Simulation summary

| Compound | Space group | Case | Method | Remark | Substitutional energy [eV] |
|---|---|---|---|---|---|
| Al2CO | I-42d | point defect F_O, 1 out of 8 | SevenNet-0 (machine-learned potential) | - | 1.26 |
| AlIn5P6 | C2 | point defect Te_P (site 3 of 3), 1 out of 18 | GGA-PBEsol | doubtful: it relaxed to a cell whose proportions differ from the given one's by over 8% | 0.97 |
| Rh5Sc2B2Ge | P4/mbm | point defect Ta_Sc, 1 out of 8 | GGA-PBEsol | doubtful | 1.78 |
| Li2GeZrSe4 | P2/m | Sb substituting for Se (next to 1 Ge, 3 Li and 2 Zr), 1 in 16 | HSE06 | doubtful: it includes the strain energy of another functional's geometry | 2.56 |
| MgC2 | P42/mnm | point defect Ru_Mg, 1 out of 16 | SCAN+rVV10 | doubtful: it includes the strain energy of another functional's geometry | 2.29 |
| Ga2Co7La3 | C2/m | point defect Si_Ga, 1 out of 6 | PET-OMat-S (machine-learned potential) | - | -0.74 |
| Al5In2As7 | Cm | point defect Sn_Al (site 2 of 5), 1 out of 15 | r²SCAN+rVV10 | doubtful | 1.96 |
| VWRh6 | P-6m2 | Nb substituting for V, 1 in 6 | GGA-PBEsol | - | -0.51 |
| L12 Cu3Au | - | point defect Ag_Cu, 1 out of 24 | HSE06 | - | 0.30 |
| Ga4Cu3PdY2 | C222 | point defect Zn_Ga (site 3 of 3), 1 out of 12 | HSE06 | - | 0.66 |
| Y6As2PTe3 | P-1 | Se substituting for Te (site 2 of 2), 1 in 9 | SCAN+rVV10 | doubtful: it includes the strain energy of another functional's geometry | -0.87 |
| In3P2As | P1 | Si substituting for P (site 1 of 3), 1 in 12 | GGA-PBEsol | doubtful | 1.48 |